Cl at the Σ11 (332)[1-10] symmetric tilt grain boundary in bcc Mo, most stable interstitial site, one solute atom per 0.93 nm² by DFT (r2SCAN) (remark: this method missed its lab check) -> segregation energy from a substitutional site in bulk Mo (negative if bound) -1.83 eV